Computed values

compound	case	functional	remark	position of the maximum in the electron ionisation cross-section [eV]
gaseous SiFCl2	name: dichlorofluorosilyl radical	binary-encounter-Bethe (BEB) theory on Hartree-Fock orbitals with an ωB97M-V threshold	not checked against measurements	76
gaseous GeFCl3	name: trichlorofluorogermane	binary-encounter-Bethe (BEB) theory on Hartree-Fock orbitals with an ωB97M-V threshold	not checked against measurements	78